Calculated properties

V4NiGaC2 (P-6m2) / r2SCAN+rVV10 / average volume per atom: 11.2 A^3/atom